Computed values

| formula | space group | functional | energy of mixing from Tl2CS3 and Tl2CSe3 in the C2/c structure [meV/atom] |
|---|---|---|---|
| Tl₄C₂SeS₅ | C2 | r2SCAN | -2.026 |